Crystal, Space group, Method, Net moment [μB/atom]
SrZn₂P₂, "P3̄m1, No. 164", LAK, 0.00
Hf₂NbAl, "Cmcm, No. 63", r²SCAN, 0.00
Ti3Bi, Cmcm, r²SCAN, 0.00
PuRhB4, Pbam, r²SCAN, 0.00